| crystal | space group | system | method | result | experiment |
|---|---|---|---|---|---|
| Hf2NbHgB4 | P-6m2 | elements: Hf and Nb | r²SCAN | lowest Hf–Nb antisite pair formation energy -0.17 eV | - |
| ordered Ge0.75Si0.25 | P3m1 | wavelength: 940, thickness: 600, diameter: 5, bias: 1.2, gap: G0W0, bands: hse06 | a photodiode's simulation (drift-diffusion, with G0W0's gap, HSE06's carriers and r²SCAN's spectrum) | photodiode 3 dB bandwidth 159.62 GHz; QE at 940 nm 27 %; efficiency-bandwidth product 43.55 GHz; saturation current density J_sat 66602.6 A/cm² | - |
| Sr2(NO3)(OH)3 | P-62m | - | r²SCAN | shear modulus 21 GPa; tensile modulus 56 GPa | - |
| TaWSi4(111) slab | P4/mmm | - | r²SCAN | E_vac − EF 4.10 eV | - |
| Ho6ReO12(21-31) slab | R-3 | - | r²SCAN | γ_surf 1.06 J m-2 | - |
| MgSn3Sb4 | Pm-3m | - | r²SCAN | line resistivity at 8 nm linewidth and 300 K (square cross-section, r2SCAN) 57.5 micro-ohm cm | - |
| Nd3WCr2B12 | Cmmm | (110) surface | r²SCAN | γ_surf 2.45 J m-2 | - |
| Tl3Ta4O12 | R-3m | - | r²SCAN | E_form -2.47 eV/atom | - |
| FeCo4Al3 | P4/mmm | - | r²SCAN | shear modulus 127 GPa; tensile modulus 313 GPa | - |
| Cs6BeBi2Te | R-3m | - | r²SCAN+rVV10 | magnetization M 0.00 Bohr magnetons per atom | - |
| Ba2PdCu | P63/mmc | - | r²SCAN+rVV10 | shear modulus 7 GPa; tensile modulus 18 GPa | - |
| beta-LuBO3 | - | - | PBEsol, quasi-harmonic to first order | PBEsol linear thermal expansion coefficient along the c axis at 300 K 12.6 ppm/°C | linear thermal expansion coefficient = 13 10⁻⁶/K (calcite, along c) |